| Compound | System | Functional | Remark | Isotropic ⁷³Ge hyperfine coupling a [MHz] | Axial ⁷³Ge hyperfine coupling b (A∥ = a + 2b) [MHz] |
|---|---|---|---|---|---|
| germanium-I | Bi_{Ge}-C_{Ge} pair, at the measured lattice, charge 0, spin 1/2, about C3v symmetry, nucleus: Ge with 4 Ge at 2.45 Å, 8.37 Å from the atom with the most spin, mean of 3 alike | HSE06 | the isotropic part lacks core polarization | -11.1 | -0.64 |